Simulation summary

Compound & Space group & Theory & Theoretical energy band gap [eV] \\
\hline
Hg$_{3}$Mg$_{3}$SSe$_{5}$ & P3m1, #156 & HSE06 hybrid DFT & 0.84 \\